Simulation summary

SiO2(101) (α-cristobalite, 4.9 single silanols/nm²), band of the Si-O stretch of OH bonded to Si (mixed with the bend of OH bonded to Si; motion of the slab's own bonds; the higher in wavenumber of 2 such; one mode per cell) at the reacting site after the step O-SiMe3* + MoO2Cl2 → O-MoO2Cl* + SiMe3Cl (earlier: SiMe3(NMe2) binds at O-H and loses NMe2 as HNMe2), simulation cell of 1.6 nm²
functional: PBEsol
remark: not checked against measurements; the product may have lower forms
absolute IR intensity A per cell (E-field perpendicular to the surface): 0.3 km/mol

gaseous HfCl3(OPh), name: trichloro(phenoxo)hafnium
functional: binary-encounter-Bethe (BEB) theory on G0W0 levels//ωB97X-D3(BJ)
remark: not checked against measurements
ionization rate constant Kiz for Maxwellian electrons at Te = 2 eV: 6.7e-16 m³/s
ionization rate constant Kiz for Maxwellian electrons at Te = 3 eV: 5.7e-15 m³/s
ionization rate constant Kiz for Maxwellian electrons at Te = 5 eV: 3.8e-14 m³/s
ionization rate constant Kiz for Maxwellian electrons at Te = 10 eV: 2e-13 m³/s

LaF3(0001), ligand transfer F* + B(NMe2)3 → NMe2* + BF(NMe2)2, which hands NMe2 to a top La atom (originally bonded to 9 F), cell area 1.33 nm²
functional: rev-vdW-DF2//r2SCAN+rVV10
remark: not checked against measurements
ΔE_ads before reaction (negative if bound): -0.64 eV

amorphous-phase Si4O5N2, reaction Si-N + HCl → Si-Cl + H-N of one molecule with one Si-N bond, bond with min. ETS among those tested
functional: r2SCAN on r2SCAN+rVV10 geometries
remark: barely checked against measurements; a learned potential made the glass; probably about 0.2 eV too low, to judge by coupled cluster on molecules; the attacked bond doesn't fully break
reaction barrier measured from the molecule's most stable state beside the bond: 0.05 eV

Si–N bond-breaking reaction between HF2⁻ and a cluster mimicking silicon nitride (Si(OH)3-NH2) under aqueous conditions, explicit solvation by 6 further H2O, 1 mol dm⁻³ etchant, by an associative mechanism
functional: r2SCAN-D4/SMD//B3LYP-D4
remark: this method missed its lab check; the change with temperature is unreliable; ωB97M-V's Si-N barriers are far below those from measured etch rates
log10 of the reaction rate per bond in 1/s from the Eyring equation at 80 °C with 1 M etchant: 8.9

CH3N(CH2)CH2* dissociating to CH3NCH2* + CH2* on Al/Cu-terminated θ-CuAl2 (101)
functional: harmonic transition-state theory on r2SCAN+rVV10//rev-vdW-DF2
remark: the same calculation in rev-vdW-DF2 missed its lab check on barriers
decadic logarithm of the forward rate coefficient in s⁻¹ at 200 °C: 3.4
decadic logarithm of the forward rate coefficient in s⁻¹ at 300 °C: 5.3
decadic logarithm of the forward rate coefficient in s⁻¹ at 400 °C: 6.5
300 °C reverse rate constant per site at unit coverages, log10(k/s⁻¹): -0.2

ruthenium monosilicide (space group Pm-3m), Ge_i migration
functional: r2SCAN
Bader atomic charge of germanium in the transition-state configuration: -0.48 e
magnetic moment of Ge at the transition state: 0 Bohr magnetons
V_rel (saddle point): 28.3 Å³
minimum Ge-Si distance at the transition state: 2.16 angstrom
minimum Ge-Ru distance at the transition state: 2.26 angstrom

amorphous In-Zn-O with In:Zn = 2:1, O atom (of a hydroxyl; neighbours Zn at 2.13 Å (which has 5 O), In at 2.17 Å (6 O), In at 2.27 Å (6 O); H at 0.978 Å; 0.98 Å from the defect) at interstitial H (charge +1; as a hydroxyl; nearest metals Zn at 2.4 Å, In at 2.5 Å, Zn at 2.5 Å, In at 2.9 Å and Zn at 3.1 Å)
functional: r2SCAN
remark: such values missed their lab check; a learned potential made the glass
¹⁷O C_Q: -5.52 MHz
electric field gradient asymmetry parameter: 0.72

Ru(0001) with a quarter monolayer of atomic oxygen adsorbed at hcp hollows in a (2×2) arrangement, surface Ru atom (bonded to O and 9 Ru, and to Zn of the adsorbate; 1.1 Å below the adsorbate-free surface's top heavy atom; one of 2 alike) beside reacted ZnEt2 (split into C2H5Zn (on Ru) and C2H5 (on Ru)), 0.57 nm⁻² coverage
functional: RPBE ΔSCF on r2SCAN+rVV10 geometries
remark: its lab check passed, but had no case like this; other products may be lower
Ru 3d5/2 core-level binding energy (CLBE, Fermi-level reference, aligned to one measured peak): 280.00 eV
Ru 3d5/2 CLS relative to the substrate component: 0.00 eV

a-In–Ga–Zn–O with cation ratio In:Ga:Zn = 3:2:1, O atom (bonded to 3 In and 1 Ga; 2.90 Å from the defect) at interstitial H (charge +1; as a hydroxyl; nearest metals Ga at 2.5 Å, In at 2.6 Å, Ga at 2.6 Å, In at 2.7 Å and In at 2.8 Å)
functional: LAK on r2SCAN geometries
remark: such values missed their lab check; a learned potential made the glass
¹⁷O C_Q: -1.19 MHz

α-SnO (space group P4/nmm), interstitial H next to interstitial H, charge +2, C1 symmetry, local vibrational mode: the 4th highest of 6, a bend or wag of H across its bond to O
functional: r2SCAN
remark: the structure may be metastable in r2SCAN
mode kinetic energy fraction on the defect H with the shorter nearest-neighbor H–O distance: 0.96
normalized kinetic energy distribution (KED) weight in the mode for a neighboring O atom 0.98 Å away from the defect's H: 0.03
angle between the c axis and the displacement of the defect H atom with the shorter nearest-O distance: 58 °

vapor-phase conversion of WO2Cl2 and SiH(CH3)3 into WH(O)2Cl and SiCl(CH3)3 by exchange of ligands
functional: PW6B95-D3(BJ)//ωB97X-D3(BJ)
remark: not checked against measurements
enthalpy change of the reaction at 298 K: 16.6 kJ mol⁻¹

4H-silicon carbide, Sc–Cl complex (Sc_Si–Cl_C), 4H polytype, charge +1, spin 1/2, on the quasi-cubic site of C and the quasi-cubic site of Si, about Cs symmetry, nucleus: Sc with 4 C at 2.06 to 2.36 Å and 1 Cl at 2.49 Å, part of the defect, 4.11 Å from the atom with the most spin
functional: PBEsol on HSE06 geometries
remark: transition-metal guests' couplings missed their lab check
isotropic ⁴⁵Sc hyperfine coupling constant A_iso: 1.23 MHz
(A∥ − a_iso)/2 for the ⁴⁵Sc nucleus: 0.65 MHz

bixbyite In2O3 (space group Ia-3), N on O's site next to a vacancy of In, on the In site with 6 O neighbours at a mean 2.19 Å, net spin 0 μB at charge +2 and 1 μB at charge +1
functional: HISS
remark: it has rearranged away from the named sites; one charge is never the lowest (negative U); from an extrapolated curve; such values missed their lab check
reorganisation energy λ for q = +1, starting at the q = +2 equilibrium geometry: 1.67 eV
S (q = +1, from the q = +2 geometry): 40

reaction Mo(cyclo[CCHCHCHCH])(Cp)* → Mo(Cp)* + cyclo[CCHCHCHCH]* on Si-terminated hexagonal MoSi2(10-11)
functional: r2SCAN+rVV10//rev-vdW-DF2
remark: this method puts whole depositions too far uphill
reaction energy with each species adsorbed separately: -0.38 eV

Cu(100) clean surface, reaction MoCl5 → MoCl4* + Cl* (dissociative adsorption), surface supercell of 1.01 nm²
functional: r2SCAN+rVV10
remark: the saddle may be that of another motion
zero-point correction to Ea from the adsorbed state: -0.02 eV
zero-point energy correction to the transition-state energy relative to the separated reactants: -0.01 eV

gallium(III) nitride (space group F-43m), decohesion between adjacent (110) planes, cleaved between atomic layers 1.59 Å apart, each surface terminated by both Ga and N
functional: r2SCAN
remark: not checked against measurements
relaxed cleavage energy (sum over both faces, 1×1 cell): 4.02 J/m^2
rigid W_sep (both faces together, unrelaxed): 5.10 J/m^2
maximum traction under rigid separation: 38.8 GPa
crack opening at the maximum of the traction–separation curve: 0.52 angstrom
unrelaxed work of separation per bond broken: 2.28 eV

short-circuited RuO2(100)/Pca2_1-Hf0.5Zr0.5O2(001)/RuO2(100) heterostructure with each electrode terminated by its O plane, 8 cation planes thick, ordered alloy, rutile RuO2 strained to fit the film, abrupt single-domain model, polarization counted from cubic fluorite, with 1/2 O removed and 1/2 F added for each outermost cation at its top interface, polarized toward the top interface
functional: PBEsol on r2SCAN+rVV10 geometries
remark: not checked against measurements; an electrode reconstructed; an energy is sensitive to spin; the reference film became distorted at an interface; includes any change in the interface's reconstruction
energy change from the stoichiometric interface (relative to O2 and F2 at 0 K, uncorrected): -1.06 eV per O replaced

a-SiO2 with OH:Si = 1:6 (Si36O75H6 cell), one Cl2 molecule, at the transition state in the bottleneck of one simulation cell, centered 0.73 Å from the nearest atom of the unperturbed glass, shortest contact Cl···H 2.31 Å
functional: r2SCAN+rVV10
remark: the glass is a bond-switching model
net AIM charge on the molecule: 0.02 e
molecular bond length: 1.974 angstrom
max. atomic displ. (host atoms): 3.21 angstrom
glass-network distortion energy ΔE_dist: 0.95 eV

perovskite CaTiO3 with 1 In for Ti and 1 interstitial H in 8 formula units, lowest arrangement found, stress-free, space group P1, pseudocubic axes a ≤ b ≤ c, single domain at 0 K and fixed strain
functional: PBEsol
remark: the same calculation in r2SCAN+rVV10 missed its lab check; the cell is polar, so this may be a frozen ferroelectric's response; r2SCAN+rVV10 overestimates undoped CaTiO3's permittivity
b-axis relative permittivity between −1 and +1 MV/cm: 125
electric-field-induced polarisation at 1 MV/cm along the stiffer of +b and −b: 7.51 μC/cm2
stored energy density U under an electric field of 1 MV/cm in the less polarizable sense along b: 3.13 J/cm³
b-axis polarization induced by a 1 MV/cm field of the softer polarity: 14.44 μC/cm2
energy-storage density W at E = 1 MV/cm (E ∥ b, softer polarity): 4.62 J/cm³

bare Re(0001), ordered monolayer of the phosphonic acid C8H19O3P (R-PO(OH)2 → RPO3H* + ½ H2, R = octyl), 3.81 molecules per nm², 1 per cell
functional: rev-vdW-DF2
remark: not checked against measurements
reaction energy per molecule relative to the uncoated surface and gas-phase molecules (negative = favorable): -2.84 eV
reaction energy per unit area relative to the uncoated surface and gas-phase molecules (negative = favorable): -10.8 eV/nm²
bare-surface work function Φ0: 5.27 eV

dinickel silicide (space group Pnma), Nb substitutional on Si, chemical potentials bounded by the elemental phases or spontaneous vacancy formation, competing compounds not considered
functional: PBEsol on r2SCAN geometries
remark: not checked against measurements
solution energy of Nb under Ni-rich conditions, relative to bulk Nb: 0.14 eV
solution energy of Nb under Si-rich conditions, relative to bulk Nb: 2.01 eV

Si(110) slab with H atoms on the remaining surface sites, band of the bend of SiH bonded to three Si (the lower in wavenumber of 2 such; one mode per cell) beside the reacting site before the step SiH3CH3(g) → SiH2CH3* + H* (at two bonded surface atoms (bare Si and bare Si)), simulation cell of 1.3 nm²
functional: rev-vdW-DF2
harmonic frequency: 568 cm^-1

NiSi (space group Pnma), Ge-C pair (Ge on Si's site and C off-centre on a vacant Ni site), MnP type structure, 96-site supercell, 4.18 Å apart, on lattice sites 3.48 Å apart, sharing no host neighbours, C beside 4 Si and 1 Ni
functional: RPBE on rescaled r2SCAN geometries
remark: not checked against measurements; may include binding to the vacancy beside C
pair binding energy (positive when binding is favorable): -0.010 eV